When Pt2TiZrSi2 (No. 26) is calculated with DFT (PBEsol), the lowest q = 0 optical phonon frequency ν_opt (minus sign if imaginary) is 78.43 cm⁻¹.
We ran DFT (PBEsol) on Co4ScSb2 (No. 136) and found that its lowest q = 0 optical phonon frequency ν_opt (minus sign if imaginary) is 57.68 cm⁻¹.
When LaRu2GeSi (I4mm) is calculated with PET-MAD-S 1.6 (machine-learned potential), the lowest q = 0 optical phonon frequency ν_opt (minus sign if imaginary) is 91.59 cm⁻¹.
When SnSc2O2 (No. 139) is calculated with MACE-MPA-0 (machine-learned potential), the lowest q = 0 optical phonon frequency ν_opt (minus sign if imaginary) is 57.94 cm⁻¹.
We ran DFT (PBEsol) on Ba6PN2 (No. 12) (remark: doubtful: it relaxed to a cell whose proportions differ from the given one's by over 8%) and found that its lowest q = 0 optical phonon frequency ν_opt (minus sign if imaginary) is 35.40 cm⁻¹.
We ran rVV10 on ordered Sb2S0.5Te2.5 (No. 12) and found that its lowest q = 0 optical phonon frequency ν_opt (minus sign if imaginary) is 14.76 cm⁻¹.
When NiNbSi2 (No. 129) is calculated with DFT (PBEsol), the lowest q = 0 optical phonon frequency ν_opt (minus sign if imaginary) is 151.8 cm⁻¹.
We ran SevenNet-l3i5 (machine-learned potential) on YHf2Zr3N6 (C2/m) and found that its lowest q = 0 optical phonon frequency ν_opt (minus sign if imaginary) is 102.6 cm⁻¹.
When AgCaAsO4 (No. 82) is calculated with DFT (PBEsol), the lowest q = 0 optical phonon frequency ν_opt (minus sign if imaginary) is 47.53 cm⁻¹, the average electronic part of the relative permittivity is 3.116 and the polarization-averaged long-wavelength refractive index is 1.765.
We ran PET-OMat-S+D3(BJ) (machine-learned potential) on InBi3Se6 (No. 36) and found that its lowest q = 0 optical phonon frequency ν_opt (minus sign if imaginary) is 22.51 cm⁻¹.
When Ni2PtFe2Mn (No. 99) is calculated with DFT (PBEsol) (remark: not the ground state), the lowest q = 0 optical phonon frequency ν_opt (minus sign if imaginary) is 83.60 cm⁻¹.
When AgLa3Mg2 (No. 123) is calculated with PET-OMAD-S (machine-learned potential), the lowest q = 0 optical phonon frequency ν_opt (minus sign if imaginary) is 53.61 cm⁻¹.
When InGaBSb3 (Imm2) is calculated with DFT (PBEsol), the lowest q = 0 optical phonon frequency ν_opt (minus sign if imaginary) is 35.90 cm⁻¹.
When IrNiCu4 (P4/mmm) is calculated with SevenNet-l3i5 (machine-learned potential), the lowest q = 0 optical phonon frequency ν_opt (minus sign if imaginary) is 62.55 cm⁻¹.
When Ir3MoTi4 (No. 139) is calculated with DFT (PBEsol), the lowest q = 0 optical phonon frequency ν_opt (minus sign if imaginary) is 100.8 cm⁻¹.
When Ga12Mn (No. 204) is calculated with MACE-MPA-0 (machine-learned potential), the lowest q = 0 optical phonon frequency ν_opt (minus sign if imaginary) is 67.92 cm⁻¹.
When ScYCTe (No. 186) is calculated with PET-OMAD-S (machine-learned potential), the lowest q = 0 optical phonon frequency ν_opt (minus sign if imaginary) is 78.28 cm⁻¹.
We ran DFT (PBEsol) on La2SrS2F4 (No. 139) and found that its lowest q = 0 optical phonon frequency ν_opt (minus sign if imaginary) is 72.32 cm⁻¹.
When Mo2W2V7 (No. 12) is calculated with PET-OMAD-S (machine-learned potential), the lowest q = 0 optical phonon frequency ν_opt (minus sign if imaginary) is 114.3 cm⁻¹.
We ran rVV10 on VP2S6 (No. 146) and found that its lowest q = 0 optical phonon frequency ν_opt (minus sign if imaginary) is -373.3 cm⁻¹.
When SnMgP (No. 129) is calculated with SevenNet-0 (machine-learned potential), the lowest q = 0 optical phonon frequency ν_opt (minus sign if imaginary) is 44.43 cm⁻¹.
We ran PET-OMat-S (machine-learned potential) on Fe3B2 (No. 127) and found that its lowest q = 0 optical phonon frequency ν_opt (minus sign if imaginary) is 164.0 cm⁻¹.
We ran PET-MAD-S 1.6 (machine-learned potential) on Pb5SSe2Te2 (No. 12) and found that its lowest q = 0 optical phonon frequency ν_opt (minus sign if imaginary) is 23.70 cm⁻¹.
We ran DFT (PBEsol) on AuSrP (No. 198) and found that its lowest q = 0 optical phonon frequency ν_opt (minus sign if imaginary) is 40.60 cm⁻¹.